DFT results

| Formula | Symmetry | Case | Method | Remark | Energy of substitution [eV] |
|---|---|---|---|---|---|
| SnGe2Si3N8 | C2, no. 5 | In_Si defect (site 2 of 2), site fraction 1/6 | PET-OMat-S (machine-learned potential) | - | 4.22 |
| c-BN | - | Zn substituting for B, 1 in 27 | PBE | - | 7.28 |
| Si2CGe | Cm, no. 8 | As_Ge defect (site 3 of 4), site fraction 1/8 | PBE | - | 0.34 |
| 3C-SiC | - | Sb_Si defect, site fraction 1/27 | LDA | - | 4.06 |
| SnSi4Ge5 | I-4, no. 82 | Al_Si defect, site fraction 1/12 | SCAN | doubtful: it includes the strain energy of another functional's geometry | 0.34 |
| alpha-Ta2C | P-3m1, no. 164 | P_C defect, site fraction 1/9 | PET-OMAD-S (machine-learned potential) | - | 1.49 |
| Ti3CN2 | P-3m1, no. 164 | Cl_N defect, site fraction 1/8 | LDA | doubtful: it includes the strain energy of another functional's geometry | 3.74 |
| NbTaO5 | Pm, no. 6 | W_Nb defect, site fraction 1/4 | PET-MAD-S 1.6 (machine-learned potential) | - | 2.06 |